crystal; symmetry; system; method; remark; result
•As(Ga2As) dangling bond near the Al2O3/GaAs(001) interface with As termination; -; 1.6 Å into the GaAs from interface 2, the lower As-terminated (001) face of GaAs against Al2O3, total charge +1, reaction: As-H + H on an anion → bare As + H2; HISS; "one path at one site in one model; the bonds that change differ from those named; an end point may not be fully relaxed; more than one step, with one saddle converged; not checked against measurements"; forward barrier 0.92 eV
reaction Rh(acac)(cod)* → Rh(cod)* + acac* on Rh(100); -; acac: acetylacetonate, cod: 1,5-cyclooctadiene; harmonic transition-state theory on r²SCAN+rVV10//rev-vdW-DF2; the same calculation in rev-vdW-DF2 missed its lab check on barriers; "log10 of the forward rate constant in s⁻¹ (200 °C) 5.9; log10 of the forward rate constant in s⁻¹ (300 °C) 7.3; log10 of the forward rate constant in s⁻¹ (400 °C) 8.2; log10 of the backward rate constant in s⁻¹ (300 °C, per site at unit coverages) 5.0; log10 of the reaction probability per collision from the gas (300 °C) 0.0"
one He atom on free-standing graphene with a four-atom hole (one C and its three neighbours); -; -; r²SCAN+rVV10; -; zero-point correction to the energy relative to the free gas (at the transition state for passing through) 0.074 eV
zinc-blende ZnS; F-43m; Si on Zn's site; DD-RSH-CAM; a charge may not be stable; lowest stable charge -1 e
a shorted capacitor of wurtzite Al0.86B0.14N (0001) between W-ended WN(0001) electrodes; -; 8 cation planes thick, ordered alloy with zigzag chains of the rarer cation, NiAs-type WN strained to fit the film, single domain; r²SCAN+rVV10; not checked against measurements; mean out-of-plane polar cation-anion offset in the bulk 0.56 Å
bare (10-10) surface of AlN; -; ordered monolayer of the alcohol C18H38O (R-OH → RO* + H*, R = octadecyl, H* on a surface anion), packing density 4.32 molecules/nm², 2 per supercell; optB88-vdW on rev-vdW-DF2 geometries; "this kind of calculation missed its lab check; such changes were mostly too negative"; change in work function on coating (the step in the vacuum level, with no band bending) -0.22 eV
CHOH on CO-precovered Mo(110) (7.1 CO/nm²); -; simulation cell of 1.12 nm² in the surface plane; rev-vdW-DF2; "this method missed its lab check on clean surfaces; an adsorbed state may be short-lived"; change in adsorption energy from the clean surface (positive if weaker) 0.18 eV
β-ZrF4 (100) surface; -; ligand transfer F* + HCOOH → HCOO* + HF, which hands HCOO to a top Zr atom (originally bonded to 6 F), lateral cell area of 1.54 nm²; ωB97M-V//r²SCAN+rVV10; not checked against measurements; "adsorption energy before reaction (negative if bound) -1.58 eV; reaction energy (from the separated reactants to the adsorbed products, before desorption) -0.31 eV; reaction energy (from the separated reactants to the separated products, in the surface's lowest form found) -0.54 eV"
amorphous oxide of In and Zn in the atomic ratio 2:1; -; "Zn atom (bonded to 4 O; 3.66 Å from the defect) at an O vacancy holding two H (charge +2; as one H on metal and a hydroxyl; the missing O was bonded to 1 In and 2 Zn; nearest metals Zn at 1.7 Å, In at 2.1 Å, Zn at 2.5 Å, In at 3.4 Å and In at 3.5 Å)"; LAK on r²SCAN geometries; "such values missed their lab check; a learned potential made the glass"; quadrupole coupling C_Q of ⁶⁷Zn -13.8 MHz
α-cristobalite SiO2(101) with 4.9 single silanols per nm²; -; "band of the Si-O stretch of O bonded to Ru and Si (mixed with the bend of CH bonded to two C and Ru; C-C stretch of CH bonded to two C and Ru; 2 modes per cell) at the reacting site before the step O-Ru(C5H5)* + H2O → O-Ru(OH)* + CpH (earlier: RuCp2 binds at O-H and loses Cp as CpH), 1.6 nm² cell"; PBEsol; "not checked against measurements; rough, from few k-points"; infrared intensity (per cell, summed over both in-plane directions) 21 km/mol
a-Ga2O3; -; "O atom (neighbours Ga at 1.85 Å (which has 5 O), Ga at 1.89 Å (4 O), Ga at 1.90 Å (5 O); 2.39 Å from the defect) at an O vacancy (charge +2; the missing O was bonded to 4 Ga; nearest metals Ga at 2.0 Å, Ga at 2.1 Å, Ga at 2.5 Å, Ga at 2.7 Å and Ga at 3.1 Å)"; LAK on r²SCAN geometries; "such values missed their lab check; a learned potential made the glass"; "quadrupole coupling C_Q of ¹⁷O 5.33 MHz; field-gradient asymmetry η 0.09"
amorphous 4:2:3 indium-gallium-zinc oxide; -; "In atom (bonded to 5 O; to 6 O without the defect; 2.45 Å from the defect) at an O vacancy with one H 2.2 Å away (charge -1; as H on metal; the missing O was bonded to 1 In, 1 Ga and 2 Zn; the metals nearest to the vacant site are Zn at 1.4 Å, Ga at 1.5 Å, Zn at 2.0 Å, In at 2.4 Å and Zn at 3.4 Å)"; HSE06 on r²SCAN geometries; "such values missed their lab check, which had only other elements; a learned potential made the glass; it may ionize in a larger cell; metals trap two of the electrons, and in HSE06 such forms are almost never as stable as charge +1; the sign means little, as η is near 1"; quadrupole coupling C_Q of ¹¹⁵In 286 MHz
As2Se3 (amorphous); -; one HF molecule; transition-state theory on r²SCAN+rVV10; "not checked against measurements; a learned potential made the glass; uncertain by an order of magnitude or more; a real film may be far more permeable; in some cells a lower path may be missing, or the gas only turns or shifts at the saddle"; "log10 of the permeability in mol/(m s Pa) (dilute gas, 200 °C, median over 5 cells) -17.5; log10 of the permeability in mol/(m s Pa) (dilute gas, 400 °C, median over 5 cells) -16.5"
mixed H/Cl-terminated Si(111) obtained by exchanging 5.2 H per nm² for Cl on the fully H-capped top Si atoms; -; one impact of a neutral 25 eV Ar atom, 0° incidence (along the normal), aimed 0.1 Å from the top Si atom, passing an H 1.5 Å above the top at 0.10 Å and an Si at the top at 0.10 Å, slab temperature 0 K, depths from the uppermost host atom, positive into the slab; r²SCAN molecular dynamics; one trajectory, not a mean; "kinetic energy of the projectile (at 1.2 fs) 25.02 eV; kinetic energy of the projectile (at 7.1 fs) 24.92 eV; kinetic energy of the projectile (at 13 fs) 23.99 eV; kinetic energy of the projectile (at 19 fs) 19.70 eV; kinetic energy of the projectile (at 22.2 fs) 15.24 eV; kinetic energy of the projectile (at 26.2 fs) 11.51 eV"
3C-SiC; F-43m; Sc-on-Si substitution, 3C polytype, charge 0, spin 1/2, about C3v symmetry, nucleus: Si with 4 C at 1.88 Å, 4.53 Å from the atom with the most spin, mean of 3 alike; PBEsol on HSE06 geometries; -; net spin on the atom (in its Voronoi cell) 0.007 electrons
monoclinic HfO2; -; O vacancy adjacent to a Ca-on-Hf substitution, 3-fold Hf-coordinated O site, mean distance 2.08 Å, total magnetic moment 1 μB for q = -1 and 0 μB for q = -2, metastable configuration for q = -2; HSE06 + one-dimensional multiphonon theory; such values missed their lab check badly, and real capture can be far faster; "direct multiphonon capture cross-section at 300 K (electron capture at charge -1) 7.5e-18 cm²; direct multiphonon capture cross-section at 150 K (electron capture at charge -1) 2.2e-18 cm²; direct multiphonon capture cross-section at 450 K (electron capture at charge -1) 1.2e-17 cm²; direct multiphonon capture coefficient at 300 K (electron capture at charge -1) 7.1e-11 cm³/s; activation energy of the capture cross-section near 300 K (electron capture at charge -1) 0.04 eV"
cubic BAs; F-43m; pulled along [111] under a steady isostatic pressure of 4 GPa, otherwise free to deform, stress and strain zeroed after pressurization; RPBE; -; "true tensile stress (at 1% tensile strain) 3.25 GPa; true tensile stress (at 2.5% tensile strain) 7.84 GPa; true tensile stress (at 5% tensile strain) 14.7 GPa; true tensile stress (at 7.5% tensile strain) 20.4 GPa; true tensile stress (at 10% tensile strain) 24.8 GPa; true tensile stress (at 12.5% tensile strain) 27.9 GPa"
otherwise clean GaN(10-10), with one Al atom in the nearest like top site that isn't bonded to the site; -; "reaction NH3(g) + CH3* → NH2* + CH4(g) (exchange with a surface group; the molecule's H atom bonds to the surface group's C atom, and the rest of the molecule stays on the surface) at a surface Ga atom, a neighbouring N bears H, 1.32 nm² cell"; HSE06-D3(BJ)//r²SCAN+rVV10; not checked against measurements; "adsorption energy before reaction (negative if bound) -2.02 eV; reaction energy (from the separated reactants to the separated products) -0.69 eV; reaction energy (from the separated reactants to the adsorbed products, before desorption) -0.63 eV"
α-quartz GeO2; P3121; P-on-Ge substitution adjacent to an Al-on-Ge substitution, charge 0, C1 symmetry, local vibrational mode: the 2nd highest of 12, mainly a stretch of O-P; PBEsol at r²SCAN's lattice; its lab check passed, but had no case like this; harmonic wavenumber 1035 cm-1
a-In2O3; -; O atom (bonded to 4 In at 2.11 to 2.34 Å), quenched structure 6, no defects; r²SCAN; "such values missed their lab check; a learned potential made the glass"; "quadrupole coupling C_Q of ¹⁷O 4.42 MHz; field-gradient asymmetry η 0.22"
cubic ordered In0.25Al0.75As; P-43m; Rh-on-In substitution, ordered phase of the alloy; HSE06; -; "zero phonon line (electron capture at charge 0) 1.25 eV; relaxation energy (electron capture at charge 0) 0.24 eV; mean phonon energy (electron capture at charge 0) 27 meV; lower bound on the Huang Rhys factor (electron capture at charge 0) 8.7; classical barrier to nonradiative capture (electron capture at charge 0) 1.08 eV; emission peak if radiative (electron capture at charge 0) 1.01 eV"
H interstitial near the amorphous HfO2/amorphous SiO2 interface; -; 4.0 Å from interface 1 in a-HfO2, bonded to 1 O for q = +2 and to 3 Hf for q = -1; TASK; "one site in one model; a metastable level in HSE06; the glass itself may hold the carrier; the H stays a proton, with its electrons on the stack's own atoms; the same calculation in HSE06 missed its lab check"; transition level above valence band of amorphous HfO2 (+1/0) 5.22 eV
tetragonal SrTiO3; I4/mcm; Ru on Ti's site, charge 0, spin 1, about C1 symmetry, nucleus: Ti with 6 O at 1.87 to 2.04 Å, 3.92 Å from the atom with the most spin; r²SCAN on HSE06 geometries; some of the distortion may be the host's own; net spin on the atom (in its Voronoi cell) 0.011 electrons
α-Al2O3; -; La-on-Al substitution adjacent to a Ge-on-Al substitution, charge +2, spin 1/2, about C1 symmetry, nucleus: O with 4 Al at 1.88 to 2.24 Å and 1 O at 2.09 Å, with the most spin; HSE06; -; "principal ¹⁷O hyperfine value (smallest in size) 29.8 MHz; principal ¹⁷O hyperfine value (middle in size) 30.0 MHz; principal ¹⁷O hyperfine value (largest in size) -235 MHz; core-polarization part of the isotropic ¹⁷O hyperfine coupling 74.6 MHz"